Simulation summary

low-density non-crystalline InGaZnO4 (mass density 4.75 g/cm³), O atom (bonded to 3 In at 2.02 to 2.11 Å), defect-free, quenched sample 3 by r2SCAN (remark: such values missed their lab check; a learned potential made the glass) → NQCC C_Q for ¹⁷O 3.69 MHz, asymmetry parameter η of the electric field gradient tensor 0.31
non-crystalline In-Zn oxide of metal composition In:Zn = 5:1, O atom (bonded to 4 In; 3.12 Å from the defect) at interstitial H (charge -1; as a hydroxyl; nearest metals In at 2.5 Å, In at 2.6 Å, In at 2.6 Å, In at 2.7 Å and In at 3.0 Å) by HSE06 on r2SCAN geometries (remark: such values missed their lab check; a learned potential made the glass; it may ionize in a larger cell; metals trap two of the electrons, and in HSE06 such forms are almost never as stable as charge +1; includes a lasting rearrangement of the glass) → NQCC C_Q for ¹⁷O 4.06 MHz